| Compound | System | Method | Remark | Lattice constant a [Å] |
|---|---|---|---|---|
| sphalerite-type AlN with Be and Ge occupying 25% and 25% of the cation sublattice, respectively | σ = 0, single SQS configuration, Al24Be12Ge12N48 | LDA | not checked against measurements | 4.263 |